* gas-phase reaction Mo(OiPr)5 → Mo(OiPr)4 + OiPr: PBE0-D3(BJ) interatomic distance from molybdenum to the oxygen atom of the leaving ligand in the reactant 1.928 Å, total Wiberg-Mayer bond order to the leaving ligand 0.79, relaxed force constant of the breaking bond 299 N/m, QTAIM charge of the leaving ligand in the reactant -0.55 e, De to unrelaxed fragments 367 kJ mol⁻¹
* gas-phase reaction MoO(OH)4 → MoO(OH)3 + OH: PBE0-D3(BJ) interatomic distance from molybdenum to the oxygen atom of the leaving ligand in the reactant 1.934 Å, total Wiberg-Mayer bond order to the leaving ligand 0.77, relaxed force constant of the breaking bond 250 N/m, QTAIM charge of the leaving ligand in the reactant -0.56 e, De to unrelaxed fragments 385 kJ mol⁻¹
* the gas-phase reaction MoCl3(OH)2 → MoCl3(OH) + OH: PBE0-D3(BJ) interatomic distance from molybdenum to the oxygen atom of the leaving ligand in the reactant 1.833 Å, total Wiberg-Mayer bond order to the leaving ligand 1.07, relaxed force constant of the breaking bond 388 N/m, QTAIM charge of the leaving ligand in the reactant -0.43 e, De to unrelaxed fragments 407 kJ mol⁻¹
* gas-phase reaction MoO2(OMe)2 → MoO2(OMe) + OMe: PBE0-D3(BJ) interatomic distance from molybdenum to the oxygen atom of the leaving ligand in the reactant 1.855 Å, total Wiberg-Mayer bond order to the leaving ligand 0.86, relaxed force constant of the breaking bond 414 N/m, QTAIM charge of the leaving ligand in the reactant -0.50 e, De to unrelaxed fragments 426 kJ mol⁻¹